First-principles data

monoclinic HfO2 (space group P21/c), Si on Hf's site, net spin 1 μB at charge +1 and 0 μB at charge 0 / DFT-r2SCAN (remark: the host also self-traps holes; such energies were too low in their lab check) / Franck-Condon photoionization energy for hole release from charge +1 1.39 eV